- Tb2CuGe4O12 (space group P-1): r2SCAN (remark: 4f levels left out) calculated least direct gap 2.09 eV
- Rb₄PdO₃ (space group Imma, no. 74): r2SCAN calculated least direct gap 0.93 eV
- KNbS2 (space group P63/mmc): HSE06 calculated least direct gap 1.54 eV
- NaPbSbTe₃ (space group Cc, no. 9): HSE06 calculated least direct gap 0.71 eV
- FeB₃O₆ (space group P6₃/mmc, no. 194): r²SCAN+U calculated least direct gap 2.47 eV
- bixbyite-type Pr₂O₃: HSE06 (remark: 4f levels left out) calculated least direct gap 5.09 eV
- N₂S₃O·H₂O (space group P1, no. 1): r²SCAN+D4 calculated least direct gap 1.76 eV
- SrPbFeOsO₆ (space group P1, no. 1): r2SCAN calculated least direct gap 0.87 eV